Computed values

| Crystal | System | Theory | Remark | +3/+1 trap level above the valence band edge of amorphous La2O3 [eV] |
|---|---|---|---|---|
| an O vacancy with added H near the interface of amorphous La2O3 on amorphous SiO2 | 1.6 Å into the amorphous SiO2 from interface 1 | DFT-r2SCAN | one site in one model; the passivant doesn't stay bonded at the defect; the defect moves or rebonds away from this site; an unsure charge correction; its depth differs with its charge; the same calculation in HSE06 missed its lab check | 2.04 |